Simulation summary

NaLaCu2P2 (P-3m1) by r2SCAN meta-GGA -> ε1 at 633 nm 8.7, absorptive part ε2 of the complex permittivity for 633 nm light 15
Gd(NO3)(OH)2 (P21) by r2SCAN+rVV10 -> linear pressure coefficient of Eg -25.9 meV/GPa, computed derivative of the band gap with respect to ln V 1.45 eV, computed logarithmic volume derivative of the minimum direct bandgap 1.06 eV, log-log slope of magnetic moment versus volume 0.01, K 55.8 GPa
Sr2ZnSi (Amm2) by r2SCAN meta-GGA -> elastic constant C11 93.9 GPa, elastic constant C12 12.8 GPa, elastic constant C13 21.2 GPa, elastic constant C22 68.6 GPa, elastic constant C23 23.2 GPa, elastic constant C33 47.4 GPa
orthorhombic intermetallic Ga5Sn (Immm) by r2SCAN meta-GGA -> Ga 4s contribution to N(EF) in states per eV per Ga atom 0.079, Ga 4p contribution to N(EF) in states per eV per Ga atom 0.35, Sn 5s contribution to N(EF) in states per eV per Sn atom 0.061, Sn 5p contribution to N(EF) in states per eV per Sn atom 0.50
Ca3PuS4 (P4/mmm) by r2SCAN meta-GGA -> average Ca Bader charge 1.50 e, average Pu Bader charge 1.52 e, average S Bader charge -1.51 e
monoclinic nickel zirconium telluride (Ni2ZrTe3) (C2/m) by r2SCAN meta-GGA -> Ni 3d contribution to N(EF) in states per eV per Ni atom 0.84, Zr 4d contribution to N(EF) in states per eV per Zr atom 0.48, Te 5s contribution to N(EF) in states per eV per Te atom 0.011, Te 5p contribution to N(EF) in states per eV per Te atom 0.28
tetragonal intermetallic TbV4Fe8 (I4/mmm) by r2SCAN meta-GGA -> site-projected moment m(Tb), neglecting 4f moments -0.29 μ_B, site-projected moment m(V), neglecting 4f moments -1.38 μ_B
monoclinic lead iron fluoride (PbFeF5) (C2/c) by r2SCAN+U -> largest spin magnetic moment in an atom-centered sphere 4.04 μ_B, mean spin-splitting energy over the uppermost 1 eV of the occupied bands 0.091 eV, average spin splitting in the lowest 1 eV of unoccupied states 0.005 eV, energy by which the best altermagnetic configuration is favored over the best non-altermagnetic one 0.4 meV per magnetic atom
Ce3FeInS7 (P63) by r2SCAN meta-GGA -> 5d orbital population per Ce atom (occupied states) 1.7, 4f orbital population per Ce atom (occupied states) 1.2, centre of gravity of the occupied Ce 4f states with respect to the top of the valence band -0.37 eV, 3d orbital population per Fe atom (occupied states) 6.4, centre of gravity of the occupied Fe 3d states with respect to the top of the valence band -3.49 eV, 5s orbital population per In atom (occupied states) 0.9
cubic Sc6Al2CO (Fm-3m) by r2SCAN meta-GGA -> elastic constant C11 222 GPa, elastic constant C12 49.3 GPa, elastic constant C44 85.6 GPa
SrCaPd2In4 (Amm2) by r2SCAN meta-GGA -> ε1 at 633 nm -2.2, absorptive part ε2 of the complex permittivity for 633 nm light 15
monoclinic intermetallic Ag2Zn8Al (C2/m) by r2SCAN meta-GGA -> hyperbolic spectral bandwidth Δ(ħω) 0.00 eV, mean imaginary part of the interband dielectric function from 800 to 2500 nm 74
monoclinic intermetallic Sc8Ag2Sn (C2/m) by r2SCAN meta-GGA -> average Sc Bader charge 0.95 e, average Ag Bader charge -2.50 e, average Sn Bader charge -2.32 e
hexagonal intermetallic BaNi3Zn2 (P6/mmm) by r2SCAN meta-GGA -> ε1 at 633 nm -5.2, absorptive part ε2 of the complex permittivity for 633 nm light 14
tetragonal intermetallic ScMgIrPd (P4mm) by r2SCAN meta-GGA -> bare Drude plasma energy 3.16 eV, unscreened plasma energy (minimum over polarisation directions) 2.91 eV, position of the lowest plasmon resonance 13.17 eV, −ε′/ε″ (633 nm) 0.69, solar-weighted absorptance of an optically thick sample 36 %, fraction of daylight transmitted by a 10-nm-thick film 34 %
monoclinic potassium copper fluoride (K2CuF8) (C2/m) by r2SCAN + spin-orbit coupling -> MAE density 0.11 MJ/m³, MCA energy 0.11 meV per magnetic atom, spin-only saturation magnetization μ₀M_s 0.07 T